Computed values

According to ωB97X-D3(BJ), gaseous MoCl3Br2 (name: dibromotrichloromolybdenum) has a smallest angle subtended at molybdenum by two bonded chlorine atoms of 97 ° and a largest ∠Cl–Mo–Cl of 165 °.